{"formula": "AuCuNi3Sn2", "sg": "Cm", "xc": "PET-OMat-S (machine-learned potential)", "frequency of the lowest Γ-point optical mode (negative values denote imaginary frequencies) [1/cm]": 53.90}
{"formula": "Si2S3Se", "sg": "Cm", "case": "point defect As_S (site 2 of 3), 1 in every 24 substituted", "xc": "r2SCAN+D3(BJ)", "total magnetization of the cell [Bohr magnetons]": 1, "highest spin magnetic moment among all atomic sites [Bohr magnetons]": 0.372}